Calculated properties

TaNb2CN2 in P3m1, Zr substituting for Nb (next to 3 C and 3 N), 1 in 8 by revTPSS (remark: doubtful: it includes the strain energy of another functional's geometry) => substitution energy 0.22 eV
Te in P3121, I substituting for Te, 1 in 27 by GGA-PBEsol (remark: doubtful: it includes the strain energy of another functional's geometry) => substitution energy 0.02 eV
La1 O8 Ta2 Y1 in P2, W_Ta (site 1 of 2), sublattice concentration 1/4 by GGA-PBEsol (remark: doubtful) => substitution energy 3.61 eV
double perovskite Ba₂LiOsO₆, Sb_Os, sublattice concentration 1/4 by PET-MAD-S 1.6 (machine-learned potential) => substitution energy -0.47 eV
Ga1 In3 O6 in R3, Sn_In (site 3 of 3), sublattice concentration 1/12 by MACE-MPA-0 (machine-learned potential) => substitution energy 0.16 eV
As10 Cu4 Sn1 in R3m, Hg_Cu (4-fold site), sublattice concentration 1/8 by GGA-PBE (remark: doubtful) => substitution energy 0.92 eV
Al2 As4 Ga3 Sb1 in Cm, Pb_Ga (site 3 of 3), sublattice concentration 1/9 by GGA-PBE (remark: doubtful: it includes the strain energy of another functional's geometry) => substitution energy 1.33 eV
Cu2 Na1 in Fd3̄m, Zn_Cu, sublattice concentration 1/16 by r²SCAN => substitution energy -0.36 eV